{"formula": "monoclinic MnZrO4", "sg": "P2/c, monoclinic", "xc": "HSE06", "calculated energy gap [eV]": 3.14}